Computed values

gaseous Co(vtms)(CO)(NO), name: carbonyl(nitrosyl)(vinyltrimethylsilane)cobalt / ωB97M-V//ωB97X-D3(BJ) (remark: spin-contaminated) / ΔE for cation relaxation from the neutral equilibrium structure to a rearranged structure -0.43 eV / anion relaxation energy (E_relaxed − E_neutral geometry) -0.31 eV